Simulation summary

compound & symmetry & case & theory & remark & equilibrium activation energy of diffusion by Ir vacancies, from its most stable site (Ir-rich) [eV] & equilibrium activation energy of diffusion by Ir vacancies, from its most stable site (Si-rich) [eV] \\
\hline
IrSi & Pnma & dissolved Os, rich limits set by the pure elements or spontaneous vacancies, ignoring other compounds & RPBE on r²SCAN geometries & the same calculation in r2SCAN missed its lab check; this route is in doubt & 4.33 & 3.01 \\